Simulation summary

At the LDA level, a (001) slab of InGaBi2 intermetallic in P-4m2 (19.0 Å film) (remark: doubtful: the k-mesh, or the interpolation on it, may be too coarse) shows a WF of 4.6 eV.